Simulation summary

[HSE12] tetragonal ReTa2 (I4/mmm, No. 139), on the lattice of Ta2Cr: electronic density of states near the Fermi level (within about 0.2 eV) = 0.237 states/eV per atom, average electron speed at the Fermi level = 9.830 10⁵ m/s, Voigt–Reuss–Hill shear modulus = 175.8 GPa, E_Hill = 448.9 GPa, single-crystal elastic constant C11 = 625.1 GPa, single-crystal elastic constant C12 = 194.7 GPa
[HSE] tetragonal SnPd5P (P4/mmm, No. 123): electronic density of states near the Fermi level (within about 0.2 eV) = 0.347 states/eV per atom
[GGA-PBEsol] monoclinic Nb7Ta2 (C2/m, No. 12): electronic density of states near the Fermi level (within about 0.2 eV) = 1.419 states/eV per atom, Voigt–Reuss–Hill shear modulus = 39.51 GPa, E_Hill = 110.7 GPa, Poisson's ratio (Hill) = 0.402, isotropic aggregate V_P = 4.750 km/s, aggregate shear-wave velocity V_S = 1.927 km/s
[GGA-PBEsol] HfWV2Si4 (Pmm2): electronic density of states near the Fermi level (within about 0.2 eV) = 0.665 states/eV per atom, Voigt–Reuss–Hill shear modulus = 52.48 GPa, E_Hill = 143.4 GPa, Poisson's ratio (Hill) = 0.366, isotropic aggregate V_P = 5.464 km/s, aggregate shear-wave velocity V_S = 2.512 km/s
[GGA-PBEsol] tetragonal ZrLuN2 (P4/mmm, No. 123): electronic density of states near the Fermi level (within about 0.2 eV) = 0.217 states/eV per atom, average electron speed at the Fermi level = 9.160 10⁵ m/s, Voigt–Reuss–Hill shear modulus = 170.3 GPa, E_Hill = 409.6 GPa, single-crystal elastic constant C11 = 445.8 GPa, single-crystal elastic constant C12 = 149.6 GPa
[PBEsol+SOC] tetragonal IrFe3 (P4/mmm, No. 123), +3.6% biaxial strain in the (001) plane, other dimensions held: electronic density of states near the Fermi level (within about 0.2 eV) = 0.686 states/eV per atom, largest atomic spin magnetic moment = 2.765 μ_B, largest absolute orbital contribution to an atom's magnetic moment = 0.108 μ_B
[MS-B86bl] PtCoO2 (R-3m), -3% uniaxial strain along [1-100]: electronic density of states near the Fermi level (within about 0.2 eV) = 0.147 states/eV per atom
[r²SCAN-L] monoclinic SnTiSSe3 (Cm, No. 8), -1% biaxial strain in the (100) plane: electronic density of states near the Fermi level (within about 0.2 eV) = 0.239 states/eV per atom
[r²SCAN] tetragonal AlCr5Si4 (P4/mmm, No. 123): electronic density of states near the Fermi level (within about 0.2 eV) = 0.532 states/eV per atom, largest atomic spin magnetic moment = 2.437 μ_B
[r²SCAN] tetragonal Mo8Ni (I4/mmm, No. 139): electronic density of states near the Fermi level (within about 0.2 eV) = 0.974 states/eV per atom, Voigt–Reuss–Hill shear modulus = 86.17 GPa, E_Hill = 232.8 GPa, single-crystal elastic constant C11 = 380.8 GPa, single-crystal elastic constant C12 = 197.3 GPa, single-crystal elastic constant C13 = 193.2 GPa
[HSE] hexagonal AlPdGd: electronic density of states near the Fermi level (within about 0.2 eV) = 0.553 states/eV per atom, degree of spin polarisation around E_F = 5.61 %, single-crystal elastic constant C11 = 117.7 GPa, single-crystal elastic constant C12 = 54.45 GPa, single-crystal elastic constant C13 = 105.5 GPa, single-crystal elastic constant C33 = 86.94 GPa
[HSE] Zr2RuPt3Si4 (P-4m2), at 15 GPa: electronic density of states near the Fermi level (within about 0.2 eV) = 0.247 states/eV per atom
[optB88-vdW] monoclinic SnCd3Ag2 (C2/m, No. 12), on the lattice of Ag2In3Sn: electronic density of states near the Fermi level (within about 0.2 eV) = 0.361 states/eV per atom
[MS-PBEl] cubic Pd6Mg2B (Fm-3m, No. 225), +3% uniaxial strain along [110], other dimensions held: electronic density of states near the Fermi level (within about 0.2 eV) = 0.399 states/eV per atom, E_strain = 8.716 meV/atom, tension-positive uniaxial stress = 6.234 GPa
[optB88-vdW] fcc iridium (Fm-3m, No. 225), +3% biaxial strain in the (110) plane: electronic density of states near the Fermi level (within about 0.2 eV) = 1.085 states/eV per atom, average electron speed at the Fermi level = 6.914 10⁵ m/s, E_strain = 52.84 meV/atom, mean biaxial stress (tension positive) = 18.34 GPa
[r²SCAN+rVV10] tetragonal AlCu6Ge (P4/mmm, No. 123): electronic density of states near the Fermi level (within about 0.2 eV) = 0.279 states/eV per atom
[LDA] rhombohedral RhKF6 (R-3, No. 148), +1% biaxial strain in the (10-10) plane: electronic density of states near the Fermi level (within about 0.2 eV) = 0.787 states/eV per atom, degree of spin polarisation around E_F = -99.49 %, largest atomic spin magnetic moment = 1.103 μ_B
[SOGGA11] hexagonal AuTi4C2As (P-6m2, No. 187), +1.5% uniaxial strain along [11-20]: electronic density of states near the Fermi level (within about 0.2 eV) = 0.750 states/eV per atom, E_strain = 1.385 meV/atom, tension-positive uniaxial stress = 2.274 GPa
[r²SCAN] orthorhombic Ni3Co3MoTa (Amm2, No. 38): electronic density of states near the Fermi level (within about 0.2 eV) = 0.634 states/eV per atom, Voigt–Reuss–Hill shear modulus = 118.7 GPa, E_Hill = 310.1 GPa, Poisson's ratio (Hill) = 0.306, isotropic aggregate V_P = 6.130 km/s, aggregate shear-wave velocity V_S = 3.239 km/s
[GGA-PBEsol] CaCuO2 (Cmmm), +1% uniaxial strain along [001]: electronic density of states near the Fermi level (within about 0.2 eV) = 0.270 states/eV per atom, E_strain = 0.652 meV/atom, tension-positive uniaxial stress = 1.823 GPa
[LDA] orthorhombic Ga5Ru2Ba (Immm, No. 71), +1% biaxial strain in the (001) plane: electronic density of states near the Fermi level (within about 0.2 eV) = 0.511 states/eV per atom
[LAK] tetragonal Zn2CdNi2Se5 (I-4m2, No. 119): electronic density of states near the Fermi level (within about 0.2 eV) = 0.539 states/eV per atom
[vdW-DF-C09] CaLa2CoBi (Imma): electronic density of states near the Fermi level (within about 0.2 eV) = 0.666 states/eV per atom
[HSEsol] Sn3SSe2Te3 (P3m1), on the lattice of Pt3SSe2Te3 (remark: doubtful): electronic density of states near the Fermi level (within about 0.2 eV) = 0.239 states/eV per atom
[r²SCAN] orthorhombic Al2Ru2Co (Imm2, No. 44): electronic density of states near the Fermi level (within about 0.2 eV) = 0.664 states/eV per atom
[revTPSS] tetragonal Al3Ru2 (I4/mmm, No. 139), -0.5% biaxial strain in the (001) plane: electronic density of states near the Fermi level (within about 0.2 eV) = 0.260 states/eV per atom
[r²SCAN] tetragonal MoTi7 (P4/mmm, No. 123): electronic density of states near the Fermi level (within about 0.2 eV) = 1.814 states/eV per atom
[rMS-RPBEl] Co7Au2 (P-31m), on the lattice of Pd7Au2: electronic density of states near the Fermi level (within about 0.2 eV) = 0.858 states/eV per atom, degree of spin polarisation around E_F = -66.73 %, largest atomic spin magnetic moment = 2.178 μ_B
[optB86b-vdW] orthorhombic GaRe5 (Cmmm, No. 65): electronic density of states near the Fermi level (within about 0.2 eV) = 0.952 states/eV per atom
[HSE] Ni7Cu2 (C2/m) (remark: doubtful: the cell isn't fully relaxed): electronic density of states near the Fermi level (within about 0.2 eV) = 0.277 states/eV per atom, degree of spin polarisation around E_F = -21.47 %, largest atomic spin magnetic moment = 0.986 μ_B
[r²SCAN] tetragonal W8Ta (I4/mmm, No. 139): electronic density of states near the Fermi level (within about 0.2 eV) = 0.369 states/eV per atom
[LAK] hexagonal AuZr4AsO2 (P-6m2, No. 187): electronic density of states near the Fermi level (within about 0.2 eV) = 0.439 states/eV per atom